DFT results

A surface Ru atom (bonded to H and 9 Ru; level with the adsorbate-free surface's top heavy atom; one of 2 alike) beside reacted trisilylamine (split into H6NSi3 (on Ru) and 3 × H (on Ru)) on bare Ru(0001) (coverage 0.99 per nm²) was studied in PBEsol ΔSCF on r²SCAN+rVV10 geometries (remark: its lab check passed, but had no case like this; other products may be lower), where its Ru 3d5/2 BE (vs. EF, one-point calibration to experiment) equals 279.71 eV and its XPS chemical shift of Ru 3d5/2 from the substrate component equals -0.28 eV.